Simulation summary

| Compound | Method | Remark | Activation barrier from the adsorbed reactant [eV] |
|---|---|---|---|
| elementary step CH2NCH* + * → CH2NC* + H* on Cu(111) | r²SCAN+rVV10//rev-vdW-DF2 | the same calculation in rev-vdW-DF2 missed its lab check | 0.88 |